orthorhombic Zn6SeTe5 (#25) | HSE06 | E_f: -0.7 eV per atom
osbornite (titanium nitride), +2.4% biaxial strain parallel to (111) | PBEsol | calculated band-gap energy: 0.0 eV; vs measured: unstrained TiN (rock-salt (B1), Fm-3m): band gap 0 eV (a metal, no gap)
SrCaLa2Rh (P4/mmm) | MACE-MPA-0 (machine-learned potential) | average volume per atom: 38 Å^3/atom
tetragonal YScIn2N4 (#99), under uniaxial strain of -2% in the [001] direction | PBEsol | calculated direct band gap: 0.596 eV
hexagonal AgIn (#194) | PBEsol | density of states within about 0.2 eV of the Fermi energy: 0.421 states/eV per atom | ⟨v_F⟩: 10.50 10⁵ m/s | free-carrier plasma energy averaged over all directions: 8.142 eV | free-carrier plasma energy in the ab plane: 8.430 eV | unscreened plasma frequency along c: 7.534 eV | ρ_0λ averaged over transport directions: 8.853 10⁻¹⁶ Ω m²
Ti2WIn (P4/mmm), +3% uniaxial strain along [110] | PBEsol | density of states within about 0.2 eV of the Fermi energy: 0.655 states/eV per atom | ⟨v_F⟩: 3.314 10⁵ m/s | ΔE vs. the undeformed cell: 9.385 meV/atom | applied uniaxial stress (σ > 0 for tension): 5.964 GPa
α-tungsten trioxide (#130) | HSE06 | softest optical mode frequency at q = 0 (negative if unstable): -160.9 cm-1
MnP-type vanadium monosulfide, +0.5% biaxial strain parallel to (001) | r2SCAN (remark: without LO-TO splitting) | highest phonon wavenumber at q = 0 (without LO–TO splitting): 400 cm-1